DFT results

[G0W0@r²SCAN, before the exciton] AsPO5 (P212121): calculated G₀W₀ quasiparticle gap (excitonic effects neglected) = 5.91 eV
[G0W0@r²SCAN, before the exciton] Cs2S2O6 (P6_3mc): calculated G₀W₀ quasiparticle gap (excitonic effects neglected) = 8.69 eV
[G0W0@r²SCAN, before the exciton] InNbO4 (P2/c): calculated G₀W₀ quasiparticle gap (excitonic effects neglected) = 5.13 eV
[G0W0@r²SCAN, before the exciton] PtSnO4 (I41md): calculated G₀W₀ quasiparticle gap (excitonic effects neglected) = 2.53 eV
[G0W0@r²SCAN, before the exciton] SnGeO3 (R-3): calculated G₀W₀ quasiparticle gap (excitonic effects neglected) = 3.63 eV
[G0W0@r²SCAN, before the exciton] MgZn3Se4 (I-42m): calculated G₀W₀ quasiparticle gap (excitonic effects neglected) = 3.15 eV
[G0W0@r²SCAN, before the exciton] Sr2AuTaO6 (P21/m): calculated G₀W₀ quasiparticle gap (excitonic effects neglected) = 2.67 eV
[G0W0@r²SCAN, before the exciton] Sc2MoO6 (P321): calculated G₀W₀ quasiparticle gap (excitonic effects neglected) = 3.83 eV
[G0W0@r²SCAN, before the exciton] Zn2TaN3 (Cmc2_1): calculated G₀W₀ quasiparticle gap (excitonic effects neglected) = 3.64 eV
[G0W0@r²SCAN, before the exciton] Ga(IO3)3 (P6_3): calculated G₀W₀ quasiparticle gap (excitonic effects neglected) = 5.67 eV
[G0W0@r²SCAN, before the exciton] Ca3TeO6 (P2_1/c): calculated G₀W₀ quasiparticle gap (excitonic effects neglected) = 6.41 eV
[G0W0@r²SCAN, before the exciton] InGaN2 (I-42d): calculated G₀W₀ quasiparticle gap (excitonic effects neglected) = 1.49 eV
[G0W0@r²SCAN, before the exciton] NaNbN2 (R-3m): calculated G₀W₀ quasiparticle gap (excitonic effects neglected) = 1.81 eV
[G0W0@r²SCAN, before the exciton] chalcopyrite ZnSiAs2 (I-42d): calculated G₀W₀ quasiparticle gap (excitonic effects neglected) = 1.93 eV